First-principles data

| crystal | symmetry | theory | calculated band gap [eV] |
|---|---|---|---|
| Bi1 Rb1 | No. 14 | HSE06 hybrid DFT | 0.82 |
| Ag2 Ba1 Br8 Ce1 | No. 2 | HSE06 hybrid DFT | 1.41 |